{"compound": "H at an interstitial site in a-Ga₂O₃", "method": "HSE06 (relaxed in HSE06)", "remark": "a learned potential made the glass; the activation energy is too high, to judge by measurements", "sample-to-sample standard deviation of the long-range migration barrier out of the deepest site, charge state +1 [eV]": 0.19}
{"compound": "H at an interstitial site in amorphous In-Ga-Zn oxide (In:Ga:Zn = 2:1:1 at. ratio)", "method": "DFT (r2SCAN)", "remark": "a learned potential made the glass; the activation energy is too high, to judge by measurements", "sample-to-sample standard deviation of the long-range migration barrier out of the deepest site, charge state +1 [eV]": 0.17}
{"compound": "H at an interstitial site in amorphous In-Ga-Zn oxide (In:Ga:Zn = 1:1:4 at. ratio)", "method": "hybrid DFT (HSE06)", "remark": "a learned potential made the glass; the activation energy is too high, to judge by measurements", "sample-to-sample standard deviation of the long-range migration barrier out of the deepest site, charge state +1 [eV]": 0.09}